Sb2Se2Te, 2D sheet, +2.25% in-plane uniaxial strain perpendicular to the shortest lattice vector by HSE06@PBE -> computed band gap 1.09 eV
orthorhombic Cu-Al compound CuAl2 [Cmcm, No. 63] by DFT (PBE) -> computed band gap 0.00 eV; vs experiment: CuAl2 (CuAl2 type, I4/mcm): band gap 0 eV (a metal, no gap)
orthorhombic Sr-Eu-Al compound SrEuAl8 [Cmmm, No. 65] by r²SCAN+D3(BJ) -> computed band gap 0.00 eV
trigonal HfSnS4 (hafnium tin sulfide) [P-3m1, No. 164], P = 2 GPa by PBE0 -> computed band gap 2.17 eV